Calculated properties

## substitutional zinc (Zn_Hf) near the interface in an amorphous HfO₂-on-In₃GaZn₂O₈ stack, both layers amorphous, layer: amorphous In₃GaZn₂O₈, distance from interface 1: 0.1 Å, bonded atoms: 6 O
HSE06 hybrid DFT results
remark: one site in one model; a metastable level; the glass itself may hold the carrier; involves a charge at which the stack's own anions bond to each other; this method missed its lab check
0/-1 trap level above the valence band edge of amorphous In₃GaZn₂O₈: 1.83 eV
energy from the 0/-1 transition level up to the amorphous In₃GaZn₂O₈ CBM: 0.43 eV
0/-1 trap level above the valence band edge of amorphous HfO₂: 2.25 eV
energy from the 0/-1 transition level up to the amorphous HfO₂ CBM: 3.31 eV